{"formula": "gaseous Zr(GeH3)(NMe2)3", "xc": "PBE0-D3(BJ)", "d_Zr-Ge (central atom-ligand bond) [Å]": 2.786, "d_Zr-N (central atom-ligand bond) [Å]": 2.021, "intrinsic atomic orbital partial charge on the central zirconium [e]": 1.23, "QTAIM charge on the central Zr [e]": 2.21}